Calculated properties

GeCSi₁₀ in No. 1, P incorporated on the Si sublattice (site 7 of 10), 1 out of 30 by r²SCAN → theoretical maximum bandgap in the neighbourhood of the Fermi energy 0.280 eV, theoretical highest occupied to lowest unoccupied eigenvalue gap 0.000 eV